First-principles data

DFT (PBEsol) gives trigonal Y₃AlIn₂N₆ in P3m1 an electron effective mass of 0.19 mₑ. DFT (r2SCAN) gives an atomically thin sheet of MoSeTe an electron effective mass of 0.55 mₑ.